DFT results

Ti3Mo4 in I4/mmm by EAM (force field) -> min. optical phonon freq. at Γ (imag. as negative) 94.07 cm-1